Simulation summary

formula, symmetry, case, method, remark, E_vac − E_CBM (G_0W_0) [eV], "IP (G0W0, most stable surface) [eV]"
BaCs2O8Rb2SrTh2, Pma2, (100) slab, "G0W0 from r2SCAN, with the vacuum from r2SCAN", -, -2.43, 2.95
Sr2NdSbO6, P21/c, (001) surface, "G0W0 from r2SCAN, with the vacuum from r2SCAN", 4f levels left out, 0.24, 6.45
BCs3S3, P2_1/c, (10-2) slab, "G0W0 from r2SCAN, with the vacuum from r2SCAN", -, 0.27, 4.87